compound & space group & system & method & remark & result \\
\hline
PbRh$_5$ & Cmmm, no. 65 & - & PBEsol & - & formation energy from the elements 0.1 eV/atom \\
CsZnP & P63/mmc & - & PBEsol & - & atomic volume 27 A^3/atom \\
Cu$_3$Hf$_2$ & P4/nmm, no. 129 & - & vdW-DF2 & - & D(E) averaged from about 0.4 eV below to about 0.4 eV above E$_F$ 0.456 states/eV per atom \\
SSeZn$_2$ & P$\bar{4}$m2, no. 115 & m/n superlattice, m = 3, n = 3 & r²SCAN+D3(BJ) & - & m$_h$* (harmonic average over directions) 0.390 mₑ \\
Si2Ge2N4SO & Cm & 1 + 1 superlattice & r2SCAN & - & atomic volume 14 A^3/atom \\
CdN$_3$TaZn & Cm, no. 8 & m/n superlattice, m = 1, n = 1 & PBEsol & - & electron effective mass 0.59 mₑ \\
MgAl2Se2S2 & P-4 & 2 + 2 superlattice & r2SCAN & - & m$_h$* (harmonic average over directions) 1.322 mₑ \\
Ni$_6$PdPt & P$\bar{6}$m2, no. 187 & m/n superlattice, m = 1, n = 1 & r2SCAN & - & calculated density 11.39 g/cc; avg. NN distance r$_{NN}$ 2.527 angstrom; a-axis lattice constant 5.142 angstrom; unit-cell edge length c 4.162 angstrom; average distance from Pt to its 12 nearest neighbors 2.574 angstrom; average distance from Pd to its 12 nearest neighbors 2.574 angstrom \\
CZr$_4$ & Pm$\bar{3}$m, no. 221 & - & r2SCAN & - & a-axis lattice constant 4.628 angstrom; calculated density 6.313 g/cc; avg. NN distance r$_{NN}$ 2.506 angstrom; average distance from Zr to its 2 nearest neighbors 2.554 angstrom \\
Br$_6$HfTi & P$\bar{3}$1m, no. 162 & - & rev-vdW-DF2 & doubtful: the k-mesh, or the interpolation on it, may be too coarse & spin polarisation in the vicinity of the Fermi level 50.60 %; highest spin moment of any atom 0.510 μB \\
Co$_2$Fe$_4$GeSi & P$\bar{4}$m2, no. 115 & m/n superlattice, m = 1, n = 1 & r2SCAN & - & D(E) averaged from about 0.4 eV below to about 0.4 eV above E$_F$ 0.576 states/eV per atom; spin polarisation in the vicinity of the Fermi level -22.38 %; highest spin moment of any atom 2.826 μB \\
Ir$_2$SnZr & Cmcm, no. 63 & - & MGGAC & - & D(E) averaged from about 0.4 eV below to about 0.4 eV above E$_F$ 0.379 states/eV per atom \\